Simulation summary

Crystal; System; Method; Remark; Core-level C 1s binding-energy shift (relative to C bonded to 3 H and O in gaseous Hf(OMe)4) [eV]
SiO2 (amorphous, 4.1 surface OH per nm²); "C atom (bonded to 3 H and O; one of 4 alike) of intact adsorbed Hf(OMe)4, coverage 0.69 per nm²"; PBEsol ΔSCF on r2SCAN+rVV10 geometries; "not checked against measurements; one small patch, and a learned potential made the glass; the surface is metastable, as it has a lower form"; -0.34